Computed values

With DFT (r2SCAN), we obtain for CaIrZn4 [Pmma] an interband part of Im ε(ω) at a photon energy of 0.5 eV of 73, an interband part of Im ε(ω) at a photon energy of 0.75 eV of 64, an interband part of Im ε(ω) at a photon energy of 1 eV of 38, an interband part of Im ε(ω) at a photon energy of 1.25 eV of 33, an interband part of Im ε(ω) at a photon energy of 1.5 eV of 30 and an interband part of Im ε(ω) at a photon energy of 2 eV of 16. Calculations on the titanium palladium nitride Ti₂PdN [R3m] with DFT (r2SCAN) yield an interband part of Im ε(ω) at a photon energy of 0.5 eV of 65, an interband part of Im ε(ω) at a photon energy of 0.75 eV of 54, an interband part of Im ε(ω) at a photon energy of 1 eV of 49, an interband part of Im ε(ω) at a photon energy of 1.25 eV of 36, an interband part of Im ε(ω) at a photon energy of 1.5 eV of 20 and an interband part of Im ε(ω) at a photon energy of 2 eV of 23.